Simulation summary

| crystal | space group | system | theory | remark | average ε∞ | n_avg (long-wavelength limit, mean over directions) |
|---|---|---|---|---|---|---|
| LiHg2BSe4 | I-4 | -1.5% biaxial strain in the (001) plane | DFT-PBEsol | doubtful | 9.493 | 3.081 |